With r2SCAN+rVV10, we obtain for a C atom (bonded to 3 H and N; one of 8 alike) of intact adsorbed Ti(NMe2)4 on Si(100)-(2×1), with one F on each dimer atom (coverage 0.85 per nm²) (remark: partly dissociated, with a bond stretched by over 18%; at best metastable, as a reacted form is lower) a shortest bond length C-H of 1.09 Å, a longest bond length C-H of 1.10 Å, a bond length C-N of 1.45 Å and a height above the adsorbate-free surface's top heavy atom of 3.9 Å.

With r2SCAN+rVV10, we obtain for a C atom (in C2H5OSb; bonded to 2 H, O and C) of the adsorbed product of the step O-H* + O-Sb(OEt)2* → (O)2Sb(OEt)* + EtOH (earlier: Sb(OEt)3 binds at O-H and loses OEt as EtOH) on amorphous SiO₂ surface with OH at an areal density of 4.1 nm⁻² (adsorption density 0.69 nm⁻²) (remark: one small patch, and a learned potential made the glass; the surface is metastable, as it has a lower form; the product may have lower forms) a shortest bond length C-H of 1.09 Å, a longest bond length C-H of 1.10 Å, a bond length C-O of 1.44 Å, a bond length C-C of 1.51 Å and a height above the adsorbate-free surface's top heavy atom of 2.2 Å.